DFT results

Compound; Symmetry; Method; Remark; Log moment slope with log volume; Hydrostatic bulk modulus [GPa]; expt.
Y₂CoPt; Amm2; r²SCAN; -; 1.11; 80.4; -
La₂MnScS₅; Cmc2₁; r²SCAN; -; 0.21; 73.9; -
Sc₄Co₃Pt; R-3m; r²SCAN; -; 1.67; 113; -
Ag2CrF6; P-1; r2SCAN+U; -; -0.77; 33.6; -
Ba₃Zn₄Ge₂; C2/m; r²SCAN; -; 1.26; 39.9; -
La₂₁Fe₈Sn₇C₁₂; Fm-3m; r²SCAN; -; 1.83; 62.8; -
V₂FeGe; Ama2; r²SCAN; -; 2.57; 171; -
VCoRh₂; P4/mmm; r²SCAN; -; 2.10; 222; -
CuV₂Se₄; Pm; r²SCAN; -; 0.57; 62.2; -
NbCo4Pt; F-43m; r²SCAN; -; 0.81; 226; -
Sc₅ZrZn₆; Cmmm; r²SCAN; -; 1.00; 86.2; -
Sr₃Ni₂Rh₇; R-3m; r²SCAN; -; 5.13; 127; -
VMnCoSi; F-43m; r²SCAN; -; 4.54; 227; -
Ti₆NiGa₂; P-62m; r²SCAN; -; 2.92; 127; -
CaIr₂Si; I4₁/amd; r²SCAN; -; 1.81; 158; -
BiCoRhO₆; P312; r2SCAN+U; -; 4.70; 110; -
EuPdTl₂; Cmcm; r²SCAN; -; 0.04; 54.1; -
V₃Mn₄Ge; Pmmm; r²SCAN; -; 1.18; 103; -
SrCr₂P₂; I4/mmm; r²SCAN; -; 0.68; 64.1; -
Mn₂Pd₄InSb; R-3m; r²SCAN; -; 0.28; 135; -
Mn6O5F7; Amm2; r2SCAN+U; -; 0.20; 116; -
Co4Ni; Immm; r²SCAN; -; 0.52; 209; -
NbCoNiZn; F-43m; r²SCAN; -; 0.39; 189; -
CsTi₅Te₈; C2/m; r2SCAN+rVV10; -; 1.11; 41.8; -
Ni₅Sn; C2/m; r²SCAN; -; 2.69; 188; -
La₂Cu; I4/mmm; r²SCAN; -; 0.55; 38.5; -
LaZrAs; P4/nmm; r2SCAN+rVV10; -; 1.15; 78.7; -
La₃FeZn; C2/m; r²SCAN; -; 1.15; 30.9; -
Y₃CoB₇; Cmcm; r²SCAN; -; 5.59; 157; -
4Ha-tantalum diselenide; -; r2SCAN+rVV10; -; 0.64; 35.8; TaSe2 (phase not stated): bulk modulus = 44 GPa
Mo₃Mn; Pm-3n; r²SCAN; -; 1.35; 224; -
ErCo₂Ge₂; I4/mmm; r²SCAN; 4f moments left out; 4.07; 126; -